Within r2SCAN+rVV10, CsErTa6Br18 in P-31c is found to have an energy offset between the first and second valence bands of 0.12 eV.